Calculated properties

## anatase TiO2 supercell of 8 formula units with 2 La and 1 W substituting for Ti, lowest arrangement found, stress-free, space group P1
HSE06 on r2SCAN+rVV10 geometries results
remark: not checked against measurements; the anatase cell is probably only metastable; the anatase cell is partly reconstructed
calculated E_gap: 4.0 eV

## the reaction Mo(CH2CHCH2)4* + O* → Mo(CH2CHCH2)3* + CH2CH(CH2)O* on Mo(110)
r2SCAN+rVV10//rev-vdW-DF2 results
remark: the same calculation in rev-vdW-DF2 missed its lab check; only an estimate, as no saddle converged
Ea relative to separately adsorbed reactants: 2.23 eV

## a-HfO2/a-SiO2 stack (model 2), Hf atom (bonded to 6 O at 1.92 to 2.39 Å; 0.7 Å into the amorphous HfO2 from the interface) in a stack
PBEsol ΔSCF on HSE06 geometries results
remark: atoms' shifts narrowly missed their lab check; one small model of the interface; the frozen core made Hf's shifts 21% too large in test molecules
Hf 4f core-level shift with respect to the mean binding energy in the a-HfO2 interior: 0.07 eV
initial-state contribution to the Hf 4f core-level shift relative to the mean line inside the amorphous HfO2: -0.19 eV
total minus initial-state Hf 4f core-level shift (both relative to the mean line inside the amorphous HfO2): 0.26 eV

## clean GaAs(001)-c(4×4)β, reaction PH3(g) → PH2* + H* (dissociative adsorption) at the two atoms of one dimer (bare As and bare As), the dimer is the middle one of its block, 1.28 nm² cell
RPBE//r2SCAN+rVV10 results
remark: not checked against measurements; other bonds change too
energy change on going from the separated reactants to the product: 1.47 eV